At the r²SCAN+rVV10 with independent particles and HSE06's gap, where absorption reaches 1 per μm level, TiSnSe₃ (space group Pnma, no. 62) (gap: HSE06, wavelength: 589, thickness: 500) (remark: by direct transitions alone, 0.17 eV above the indirect gap) shows an absorption onset (α = 1 μm⁻¹) of 0.78 eV.
At the DFT-r2SCAN level, Lu2CoAl3 (space group P63/mmc) shows a highest magnetic moment on any atom of 1.11 μB, a net magnetization of 0.00 T, a Fermi-level spin polarization magnitude of 0.0 % and a FM stabilisation energy against the most favourable competing order of -21 meV per magnetic atom.
At the DFT-PBE level, BaMnCrF₇ (space group Imma, no. 74) shows a theoretical Eg^dir of 1.95 eV.
At the DFT-r2SCAN level, Pr₃MgAu₅ (space group P6₃/mcm, no. 193) shows a cell volume per atom of 23.9 A^3/atom.
At the r²SCAN+U level, AgVF7 (space group P-1) shows a highest magnetic moment on any atom of 0.49 μB, a net magnetization of 0.00 T and a FM stabilisation energy against the most favourable competing order of -48 meV per magnetic atom.
According to DFT-PBE, ZrTaNbB4 (space group Imm2) has a theoretical band gap Eg of 0.00 eV.
According to r²SCAN+rVV10, Cu3PtTe2I3 (space group P-3m1) has a cell volume per atom of 26.9 A^3/atom.
At the DFT-PBE level, NbNiB₂ (space group Pnma, no. 62) shows a D_calc of 7.12 g cm⁻³, a decomposition energy ΔEd (compound minus competing phases) of 240 meV atom⁻¹, a cohesive energy of the solid of 6.46 eV/atom and an electronic DOS g(EF) of 0.43 per eV per atom.